With r2SCAN, we obtain for diffusion of the pair of substitutional S and a vacancy on Si sites along the coincidence interface of tetragonal WSi2(110) with Ti-terminated TiN(111) (4:9 coincidence cell, rotation angle 0.2°, TiN strained by 1.2% and 0.4%) (remark: this method missed its lab check; an idealized interface) a ΔE_seg (reference: same defect in bulk WSi2, negative = segregation favored) of -2.02 eV.